First-principles data

[r2SCAN on HSE06 geometries] monoclinic zirconium(IV) oxide, carbon-on-oxygen substitution complexed with a strontium-on-zirconium substitution, charge -1, spin 1/2, on the O site with 3 Zr at a mean 2.09 Å, about C1 symmetry, nucleus: Zr with 7 O at 2.05 to 2.27 Å, 3.13 Å from the atom with the most spin (remark: the isotropic part lacks core polarization; in a test radical the isotropic part was over 25% off the all-electron value): anisotropic component (A∥ − A_iso)/2 of the ⁹¹Zr hyperfine tensor = -1.95 MHz